amorphous Be2Y2O5 on GaN by dielectric-dependent PBE0 (remark: a learned potential made the glass) => theoretical gate dielectric bandgap 6.58 eV
amorphous Al<sub>0.5</sub>Mg<sub>0.5</sub>O<sub>0.76</sub>N<sub>0.33</sub> on GaN by dielectric-dependent PBE0 (remark: a learned potential made the glass) => theoretical gate dielectric bandgap 4.75 eV
amorphous BaO on GaN by dielectric-dependent PBE0 (remark: a learned potential made the glass) => theoretical gate dielectric bandgap 3.70 eV
amorphous Al<sub>0.7</sub>Si<sub>0.3</sub>N<sub>1.1</sub> on GaN by dielectric-dependent PBE0 (remark: a learned potential made the glass) => theoretical gate dielectric bandgap 4.21 eV
amorphous P<sub>2</sub>Ti<sub>2</sub>O<sub>9</sub> on GaN by dielectric-dependent PBE0 (remark: a learned potential made the glass) => theoretical gate dielectric bandgap 6.04 eV
amorphous Si<sub>0.6</sub>Al<sub>0.4</sub>N<sub>1.2</sub> on 4H-SiC by dielectric-dependent PBE0 (remark: a learned potential made the glass) => theoretical gate dielectric bandgap 4.33 eV
amorphous La0.6Si0.4O1.46N0.16 on 4H-SiC by dielectric-dependent PBE0 (remark: a learned potential made the glass) => theoretical gate dielectric bandgap 5.35 eV
amorphous La<sub>0.8</sub>P<sub>0.2</sub>O<sub>1.7</sub> on GaN by dielectric-dependent PBE0 (remark: a learned potential made the glass) => theoretical gate dielectric bandgap 5.87 eV